## AlB2GaP4 in Amm2, biaxially strained by -3% in the (001) plane
vdW-DF2 results
volume per atom: 16.0 A^3/atom

## intermetallic TiRu3Al2 in Cmmm
HSE06 results
volume per atom: 13.5 A^3/atom

## calcium rhodium arsenide (Ca2Rh3As) in R-3m, biaxially strained by +1% in the (0001) plane
r2SCAN results
unit-cell edge length a: 5.579 Å
cell length c: 11.83 Å
theoretical density: 7.247 g cm⁻³
mean nearest-neighbour distance: 2.668 Å
shortest Rh–X distance (X in the first shell): 2.546 Å
longest Rh bond length in the first coordination shell: 3.174 Å

## RuZn2Ga in P63/mmc
HSE06 results
density of electronic states g(E) within roughly 0.2 eV on either side of the Fermi level: 0.294 states/eV per atom

## PtZn2Ga in P4/mmm
HSE06 results
volume per atom: 15.1 A^3/atom

## intermetallic HfTi2Mg in P4/mmm
PET-MAD-S 1.6 (machine-learned potential) results
G_Hill: 28.50 GPa
VRH Young's modulus: 76.86 GPa
elastic stiffness coefficient c11: 93.35 GPa
elastic stiffness coefficient c12: 80.20 GPa
elastic stiffness coefficient c13: 75.19 GPa
elastic stiffness coefficient c33: 116.7 GPa

## intermetallic SrAgBi in P63mc, same cell size and shape as CaAgBi
WC results
lowest q = 0 optical phonon frequency ν_opt (minus sign if imaginary): 69.60 cm-1

## Al2SbAs in P-4m2
WC results
calculated E_g: 0.64 eV